Simulation summary

According to rev-vdW-DF2, WNb3S7Te (Pm, monoclinic) (+1.2% biaxial strain in the (001) plane) has an atomic volume of 20.4 Å^3/atom.

According to PET-OMat-S (machine-learned potential), BeSnPAs (I212121, orthorhombic) has an atomic volume of 21.4 Å^3/atom.

According to DFT (PBEsol), Hg6S5Te (R3, rhombohedral) has a ΔEf of -0.15 eV per atom.

According to PBEsol+DMFT, Pd2Se3 (R-3m, rhombohedral) has a largest persistent d-electron local moment in the paramagnet of 0.038 μ_B, a largest instantaneous d-electron local moment of 0.922 μ_B and a mass enhancement m*/m of 1.059.

According to PET-OMat-S (machine-learned potential), MgBeSe2 (I-42d, tetragonal) has a K0 of 57 GPa.

According to DFT (r2SCAN), Sc2LiGa2 (P4/mbm, tetragonal) has a K0 of 64 GPa.

According to DFT (PBEsol), LaIrSbO6 (P312) has an atomic volume of 13.9 Å^3/atom.

At the hybrid DFT (HSE06) level, TiMoTaO6 (P-31c, trigonal) (-3% uniaxial strain along [11-20]) shows a calculated band gap Eg of 1.58 eV.

According to DFT (r2SCAN), TaCo3 (P63/mmc, hexagonal) has a D(E) averaged from about 0.2 eV below to about 0.2 eV above EF of 0.830 states/eV per atom and a relative total energy (R-3m phase taken as zero) of 7.19 meV per atom.

At the MACE-MPA-0 (machine-learned potential) level, Pb2ScBiO6 (R-3, rhombohedral) shows a ΔEf of -1.76 eV per atom.

At the HSE06+D3 level, CGa4I6O (R3m, rhombohedral) (at 1 GPa) shows a calculated Eg^dir of 2.284 eV.

At the DFT (PBEsol) level, Y3InAlN5 (R3m, rhombohedral) shows a reciprocal of the direction-averaged inverse hole effective mass of 0.627 m_e.